{"compound": "α-quartz SiO2", "system": "Si-site Bi (Bi_Si)", "method": "HSE06", "remark": "spin-orbit coupling matters here, and is left out; the host's gap may be too narrow; this method missed its lab check", "transition level above valence band (+1/0) [eV]": 2.23, "transition level below conduction band (+1/0) [eV]": 5.59, "transition level above valence band (0/-1) [eV]": 3.21, "transition level below conduction band (0/-1) [eV]": 4.62}
{"compound": "β-Si3N4(0001) with NH2 and NH coverages of 6.0 and 6.0 nm⁻²", "system": "band of the N-H stretch of weakly hydrogen-bonded NH bonded to two Si (one mode per cell) at the reacting site before the step N-H* + Hf(NEtMe)4 → N-Hf(NEtMe)3* + HNEtMe, 1.5 nm² cell", "method": "PBEsol", "remark": "not checked against measurements", "infrared intensity (per cell, field normal to the surface) [km/mol]": 18}
{"compound": "isolated C⁰–Tc⁰ atom pair", "system": "lowest electronic state found, relative to the separate atoms", "method": "scalar-relativistic MP2", "remark": "not checked against measurements", "interaction energy (0.45 Å apart) [eV]": 730.1, "interaction energy (0.5 Å apart) [eV]": 540.8, "interaction energy (0.6 Å apart) [eV]": 309.2, "interaction energy (0.7 Å apart) [eV]": 178.0, "interaction energy (0.8 Å apart) [eV]": 100.8, "interaction energy (0.9 Å apart) [eV]": 54.62}
{"compound": "gaseous AlH3(NHMe2)⁺", "system": "doublet, cation of: (dimethylamine)trihydridoaluminium", "method": "ωB97X-D3(BJ)", "largest H-Al-N angle [degrees]": 114}
{"compound": "Si32P4O74 model of phosphosilicate glass with one phosphorus atom per eight silicon atoms", "system": "reaction Si-O + H2O → Si-OH + H-O of one molecule with one Si-O bond, at one 1.62 Å bond picked for a low transition state, with the attacked Si bonded to 4 O, and the leaving O to 2 Si at an angle of 132° to the bond, at the transition state", "method": "r2SCAN+rVV10", "remark": "the glass is a bond-switching model", "Bader charge of the attacked Si [e]": 3.26, "Bader charge of the leaving O [e]": -1.54, "Bader charge of the molecule's O [e]": -1.44, "Bader charge of the transferred H [e]": 0.67}
{"compound": "AlN(10-10), with one OH on each top Al and one H on each top N, after replacing 1.1 OH per nm² by F", "system": "0.93 nm² cell", "method": "r2SCAN+rVV10", "remark": "from a provisional projection; the starting surface has a lower form", "mean F-Al ICOHP (added F bonded to 1 Al) [eV]": -7.49, "mean F-Al bond order ICOBI (added F bonded to 1 Al)": 0.59}
{"compound": "S substituting for Ru at the coincidence interface of RuAl(110) with Ta-terminated WC-type TaN(0001)", "system": "one solute atom per 1.51 nm², matched at 6:10 surface cells, rotated by 24.7°, TaN strained by 1.6% and -0.5%", "method": "r2SCAN", "remark": "not checked against measurements; an idealized interface, with no sites tried inside the TaN; the host has moments that may be an artifact; the conductor would break within itself first", "free-surface segregation energy from a substitutional site in bulk RuAl (negative if bound) (solute on the TaN fracture surface) [eV]": -5.04}
{"compound": "atomic H adsorbed on Al-terminated RuAl(100) precovered with 1.9 tmm per nm²", "system": "1.07 nm² cell, tmm: trimethylenemethane", "method": "rev-vdW-DF2", "remark": "this method missed its lab check on clean surfaces", "formation energy (against H2(g)) [eV]": -0.18, "change in adsorption energy from the clean surface (positive if weaker) [eV]": 0.01}
{"compound": "H–H bond breaking (H2* → 2 H*) on Ru(0001) at an acac precoverage of 1.9 per nm²", "system": "1.59 nm² cell, acac: acetylacetonate", "method": "rev-vdW-DF2", "remark": "not checked against measurements; an adsorbed state may be short-lived", "reaction energy (each species adsorbed separately) [eV]": -0.71}
{"compound": "otherwise Cl-covered Si(001)-2×1", "system": "reaction SiH3Cl(g) → SiH3* + Cl* (dissociative adsorption) at the two atoms of one dimer (bare Si and bare Si), 2.36 nm² cell", "method": "rev-vdW-DF2//r2SCAN+rVV10", "remark": "not checked against measurements", "adsorption energy before reaction (negative if bound) [eV]": -0.72, "reaction energy (from the separated reactants to the product) [eV]": -2.26}
{"compound": "substrate-free HfO2 film with a thickness of 6 cation layers, cut parallel to the (001) plane of the polar Pca21 crystal", "system": "polar axis c, 1×2 cell, with 2 × (OH⁻ added on the positive face and H⁺ added on the negative face), doped with 1 Ta for Hf and 1 N for O per 52 Å² cell, dopants in the outermost cation layer at the polarization's positive face", "method": "LDA on r2SCAN+rVV10 geometries", "remark": "not checked against measurements; includes a lasting rearrangement of the host; sensitive to the arrangement of H", "change on doping in the vacuum-level step (polarization's positive face minus polarization's negative face) [eV]": -0.55}
{"compound": "adsorbed Cu monomer at a type-B step (triangular microfacet) on Rh(111)", "method": "transition-state theory on r2SCAN+rVV10 with PBEsol's prefactor", "remark": "this method missed its lab check on barriers; the slab's magnetism may be an artefact", "rate per path of hopping along the step's foot (25 °C) [s⁻¹]": 16000, "rate per path of hopping along the step's foot (100 °C) [s⁻¹]": 700000, "rate per path of hopping along the step's foot (250 °C) [s⁻¹]": 5.2e+07, "rate per path of hopping along the step's foot (400 °C) [s⁻¹]": 5.7e+08}
{"compound": "LiAg2Ge", "space_group": "Fm-3m", "method": "PBEsol", "remark": "not checked against measurements", "electron-phonon coupling constant λ": 0.440, "transport electron-phonon coupling constant λ_tr": 0.439, "logarithmic average phonon energy ω_log [meV]": 9.10}
{"compound": "monoclinic HfO2(-111) bearing 2.3 terminal and 2.3 bridging OH groups per nm², after uptake of 1.5 HF per nm²", "system": "reaction HF(g) → HF(surface, split or whole), 1.31 nm² cell", "method": "RPBE//r2SCAN+rVV10", "remark": "not checked against measurements", "mean reaction energy (from zero up to this coverage) [eV]": -1.30, "mean reaction energy (from 0.8 per nm² up to this coverage) [eV]": -1.09}
{"compound": "InGaZnO4 (amorphous)", "system": "Zn atom (bonded to 6 O; 3.81 Å from the defect) at an O vacancy (charge 0; the missing O was bonded to 2 Ga and 1 Zn; nearest metals Ga at 1.1 Å, Zn at 2.1 Å, Ga at 2.8 Å, Ga at 3.0 Å and Ga at 3.2 Å)", "method": "r2SCAN", "remark": "not checked against measurements; a learned potential made the glass; with the core hole its sign may differ", "initial-state Zn 1s binding-energy shift (relative to its element's mean in the defect-free film) [eV]": -0.52, "initial-state Zn 1s binding-energy shift (relative to the same atom without the defect) [eV]": -0.03}
{"compound": "GaAs (gallium arsenide)", "space_group": "No. 216", "system": "γ-line for a rigid shift of 1/6[11-2] on the (111) plane, in the glide set", "method": "r2SCAN", "remark": "not checked against measurements", "unstable stacking fault energy (relaxed only along the normal) [mJ/m²]": 1332, "fraction of the slip at the energy's maximum (relaxed only along the normal)": 0.5, "greatest restoring stress (relaxed only along the normal) [GPa]": 18.82, "fault energy after the whole slip (relaxed only along the normal) [mJ/m²]": 52.5}
{"compound": "host-network oxygen near the interface of a-InGaZnO4 covered by a-HfO2", "system": "0.7 Å into the amorphous InGaZnO4 from interface 1, total charge +1, reaction: O-H → H on another O, sought towards the channel's middle", "method": "HSE06 + transition-state theory with a kT/h prefactor", "remark": "one path at one site in one model; not checked against measurements", "log10 of the zero-point-corrected forward rate per second (at 125 °C)": 5.4, "log10 of the zero-point-corrected forward rate per second (at 400 °C)": 8.7, "log10 of the zero-point-corrected reverse rate per second (at 125 °C)": 5.5, "log10 of the zero-point-corrected reverse rate per second (at 400 °C)": 8.8}
{"compound": "Mo", "space_group": "Im-3m", "system": "F trapped at a vacancy, vacancies in equilibrium, under 1 bar of F2, if no compound forms", "method": "r2SCAN+rVV10 on rescaled r2SCAN geometries", "remark": "not checked against measurements", "log10 of the solubility in F atoms per host atom (100 °C)": -17.8, "log10 of the solubility in F atoms per host atom (400 °C)": -11.2, "log10 of the solubility in F atoms per host atom (800 °C)": -8.1}
{"compound": "attack of aqueous F⁻ that breaks the Ge–Ge bond of the SiGe cluster model GeH(SiH3)2-GeH3", "system": "3 further explicit waters, etchant at 1 mol/L, direct path with no adduct", "method": "ωB97M-V/SMD//B3LYP-D4", "remark": "this method missed its lab check", "electronic energy of the reactant complex relative to the separated reactants [kJ/mol]": -24.4, "electronic energy of the first transition state relative to the separated reactants (Ge-F forms, Ge-O forms and Ge-Ge breaks) [kJ/mol]": 88.9, "electronic energy of the intermediate relative to the separated reactants (with the bond broken and a new group on the center) [kJ/mol]": 78.9, "electronic energy of the second transition state relative to the separated reactants (H transfer) [kJ/mol]": 120.6, "electronic energy of the product complex relative to the separated reactants [kJ/mol]": 21.8}
{"compound": "CoSi (cobalt silicide)", "space_group": "No. 198", "system": "Co-site Fe (Fe_Co)", "method": "RPBE", "remark": "not checked against measurements; it's magnetic in only some functionals", "formation energy relative to that of Fe's most stable site (extreme Co-rich limit, where a native defect costs no energy) [eV]": 0.64, "formation energy relative to that of Fe's most stable site (extreme Si-rich limit, where a native defect costs no energy) [eV]": 0.00, "formation energy relative to that of Fe's most stable site (chemical potentials midway between their two extremes) [eV]": 0.00}
{"compound": "zinc-blende InAs", "space_group": "F-43m", "system": "interstitial Zn", "method": "r2SCAN+rVV10 with HSE06 band edges", "remark": "a lower state may be missing; this method missed its lab check", "highest stable charge [e]": 2, "lowest stable charge [e]": 0.00}
{"compound": "substrate-free ZrO2 film with a thickness of 8 cation layers, cut parallel to the (101) plane of the polar Pca21 crystal", "system": "polar axis c, with 3 × (O added as a peroxide) on each face per 37 Å² cell", "method": "r2SCAN+rVV10", "remark": "not checked against measurements", "mean bond length of peroxide O bound to 3 cations (at the polarization's negative face) [Å]": 2.19, "mean Bader charge of peroxide O bound to 3 cations (at the polarization's negative face) [e]": -0.78}
{"compound": "a free-standing (-101) film of 8 cation layers cut from monoclinic (P21/c) Hf0.5Zr0.5O2", "system": "Hf and Zr in alternate planes, at -1.5% biaxial strain, bare", "method": "one-shot HSE06 on r2SCAN+rVV10 orbitals and geometries", "remark": "not checked against measurements", "surface energy (mean of both faces, relative to the equally strained crystal) [J/m²]": 1.38, "energy relative to the bulk monoclinic (P21/c) phase without strain [meV per cation]": 377.7, "energy of the equally strained crystal that it was cut from relative to the bulk monoclinic (P21/c) phase without strain [meV per cation]": 12.2}
{"compound": "wurtzite GaN alloyed with Sc at 25% of the cation sites", "system": "(0001) film at -3% biaxial strain, one quasi-random Ga36Sc12N48 cell, single domain", "method": "LDA", "remark": "not checked against measurements", "elastic constant C11 [GPa]": 331, "elastic constant C12 [GPa]": 174, "elastic constant C13 [GPa]": 139, "elastic constant C33 [GPa]": 345, "elastic constant C44 [GPa]": 64}